DFT results

* clean TiN (100) facet, reaction CHO2* + H2 → HCOOH + H* at a full inhibitor layer of HCOOH (bound by HCOOH → CHO2* + ½ H2; 5.6 per nm²), lateral cell area: 1.78 nm²: rev-vdW-DF2//r2SCAN+rVV10 (remark: r2SCAN+rVV10 missed its lab check on layers' densities and losses) ΔE, separated reactants → adsorbed products 1.64 eV, reaction energy between isolated reactants and isolated products 2.70 eV, product desorption energy 1.06 eV
* amorphous HfO2 with 6.7 OH per nm², reaction O-H* + HfCp(NMe2)3 → O-Hf(C5H5)(NMe2)2* + HNMe2 (HfCp(NMe2)3 = (cyclopentadienyl)tris(dimethylamido)hafnium) at a full inhibitor layer of trimethoxy(phenyl)silane (bound by SiPh(OMe)3 + H* → SiC8H11O2* + CH4O; 2.5 per nm²), less one molecule per cell,, 1.19 nm² cell: rev-vdW-DF2//r2SCAN+rVV10 (remark: not checked against measurements; a surface atom is drawn up, over an unknown barrier; one patch of a glass that a learned potential made; the reference layer relaxed to a lower form) ΔE, separated reactants → adsorbed products -0.43 eV, reaction energy between isolated reactants and isolated products -0.33 eV
* amorphous SiO₂ with 4.1 OH/nm², reaction O-[C3H9Si]* + ZrCp(NMe2)3 → O-Zr(C5H5)(NMe2)2* + [C3H9Si]NMe2 (ZrCp(NMe2)3 = (cyclopentadienyl)tris(dimethylamido)zirconium) at a full inhibitor layer of (dimethylamino)trimethylsilane (bound by SiMe3(NMe2) + H* → SiC3H9* + C2H7N; 2.8 per nm²), less one molecule per cell,, lateral cell area: 1.45 nm²: optB88-vdW//r2SCAN+rVV10 (remark: not checked against measurements; one patch of a glass that a learned potential made; the slab has a lower form) reaction energy between isolated reactants and isolated products 0.16 eV
* Ru(0001) (clean surface), reaction Al(iBu)3 → Al(iBu)2* + iBu* (Al(iBu)3 = triisobutylaluminium) at a full inhibitor layer of aniline (bound by aniline → C6H6N* + ½ H2; 1.9 per nm²), lateral cell area: 1.57 nm²: r2SCAN+rVV10 (remark: not checked against measurements) ΔE, separated reactants → adsorbed products -1.18 eV